Computed values

| crystal | space group | method | ρ(300 K) [μΩ-cm] | experiment |
|---|---|---|---|---|
| TiB | Pnma | DFT (r2SCAN) | 16 | resistivity = 40 μΩ cm (293 K) |
| Y2Ir2In | Immm | DFT (r2SCAN) | 54 | - |